Crystal; Space group; Theory; λ_e-ph
YMgIr4; F-43m, cubic; linear response in PBEsol; 1.40
LiScRuGe; F-43m, cubic; linear response in PBEsol; 0.64